DFT results

DFT (r2SCAN) predicts that MgAl2O4 in Fd-3m (spinel structure, in tension along [110], other stresses relaxed) has a separation of the magnesium–oxygen neighbours most extended by the load at 12.5% applied tensile strain of 2.049 Å and a separation of the magnesium–oxygen neighbours most extended by the load at 15% applied tensile strain of 2.076 Å.